Task: estimate the ωB97M-V//ωB97X-D3(BJ) result for the gas-phase dissociative ionization e⁻ + W(CO)4(SMe2) → W(CO)4⁺ + Me2S + 2 e⁻ (remark: not checked against measurements; far from the other functionals).
Answer: minimum energy thermochemically required for the reaction at 0 K 9.51 eV